Simulation summary

At the r²SCAN level, K2IrI6O18 (R-3) shows an electron density of states mass of 19 m_e, an effective density of conduction states at 300 K of 2e+21 per cm³, a distance to the next conduction band of its spin of 1.75 eV, a hole mass of 15 m_e, a hole density of states mass of 13 m_e and an effective density of valence states at 300 K of 1.2e+21 per cm³.
At the r²SCAN level, Cu2Zr (P6/mmm) shows an elastic constant (C11) of 234 GPa, an elastic constant (C12) of 113 GPa, an elastic constant (C13) of 91.3 GPa, an elastic constant (C33) of 158 GPa and an elastic constant (C44) of 50.5 GPa.
According to r²SCAN, Zn2Rh3Cr (Cmmm) has a states at the Fermi level per eV per atom of its element (Cr 3d) of 0.36, a states at the Fermi level per eV per atom of its element (Rh 4d) of 0.36 and a states at the Fermi level per eV per atom of its element (Zn 3d) of 0.011.
At the r²SCAN level, Zn6Ca5Sr (Cmmm) shows a calculated band gap of 0.00 eV.
According to r²SCAN, Ca4In3Si (Pmm2) has a nearest neighbours (In–Si) of 2.78 Å, a nearest neighbours (In–In) of 2.91 Å, a nearest neighbours (Ca–Si) of 3.15 Å and a nearest neighbours (Ca–In) of 3.24 Å.
At the r²SCAN level, AlGaFe6 (P4/mmm) shows a mean Bader basin volume (Fe) of 12.7 Å³, a mean Bader basin volume (Ga) of 13.0 Å³ and a mean Bader basin volume (Al) of 7.5 Å³.
At the HSE level, C13H9BrF3N (P2_1/m) shows a calculated band gap of 3.67 eV.
At the r²SCAN level, AgTiSnS4 (Imma) shows an energy of formation of -0.85 eV/atom.
At the HSE level, Ag5LaSe4 (Immm) shows a calculated band gap of 0.43 eV.
According to HSE, CaAg2C2O6 (R-3) has a calculated least direct gap of 3.79 eV and a calculated band gap with spin-orbit coupling of 3.27 eV.
At the r²SCAN level, AuAgZr6 (Pm-3) shows a unscreened plasma energy of free electrons of 3.82 eV, a lowest plasmon of 15.55 eV, a plasmonic quality −ε1/ε2 at 633 nm of 0.60, a sunlight absorbed by an opaque piece of 33 %, a daylight through a 10 nm film of 21 % and a mean interband ε2 from 800 to 2500 nm of 48.
According to r²SCAN, FeZrP (P4/nmm) has an interband ε2 (3 eV) of 14 and an interband ε2 (5 eV) of 8.6.
According to r²SCAN, In3PtBa (I4mm) has a colour CIELAB (L*) of 81, a colour CIELAB (a*) of 2, a colour CIELAB (b*) of 14 and a colour CIELAB (C*) of 14.
At the r²SCAN level, Mg2SrSi (P4/nmm) shows a field gradient Vzz (Sr) of 4.72 ×10²¹ V/m², a field gradient's asymmetry (Sr) of 0.00, a quadrupole coupling size (Sr) of 34.8 MHz, a highest NQR line (Sr) of 5.80 MHz, a field gradient Vzz (Si) of 2.56 ×10²¹ V/m² and a field gradient's asymmetry (Si) of 0.00.
According to r2SCAN+rVV10, C12H11N3 (P2_1) has an energy above hull of 244 meV/atom, a cohesive energy of 5.05 eV/atom and a density of 1.35 g/cm³.
According to r²SCAN, In3Ir2Sc3 (P-62m) has a mean Bader charge (Sc) of 1.56 e, a mean Bader charge (Ir) of -1.86 e and a mean Bader charge (In) of -0.33 e.